Calculated properties

With r²SCAN, we obtain for boron at the hafnium position in monoclinic HfO$_{2}$ (charge +3, B relaxed off the site, like an interstitial beside a vacancy) a distance from B to O (the 7th nearest O among the neighbors of B and of its starting site) of 3.28 Å and a stretching force constant between B and O (the 7th nearest O among the neighbors of B and of its starting site) of -0.7 eV/Å².